DFT results

| Formula | Symmetry | Case | Method | Remark | Result |
|---|---|---|---|---|---|
| amorphous SiO2 with 4.1 OH per nm² | - | band of the Si-O stretch of OH bonded to Si (mixed with the motion of the slab's own bonds; one mode per cell) at the reacting site before the step O-H* + O-Hf(OMe)3* → (O)2Hf(OMe)2* + MeOH (earlier: Hf(OMe)4 monomer binds at O-H and loses OMe as MeOH), 1.5 nm² cell | GGA-PBEsol | such values missed their lab check in r2SCAN+rVV10; one small patch, and a learned potential made the glass | harmonic frequency 931 cm-1 |
| monoclinic HfO2 | P21/c | La on Hf's site, charge +2, spin 3/2, about C1 symmetry, nucleus: O with 3 Hf at 2.09 to 2.24 Å and 1 O at 2.31 Å, 8.01 Å from the atom with the most spin | PBEsol on HSE06 geometries | a lower, rearranged state exists | isotropic ¹⁷O hyperfine constant A$_{iso}$ -10.1 MHz; ¹⁷O dipolar hyperfine coupling T (A∥ = a$_{iso}$ + 2T) -18.3 MHz; eQV_zz/h at the ¹⁷O nucleus -5.44 MHz; Voronoi atomic spin population ρ 0.363 electrons |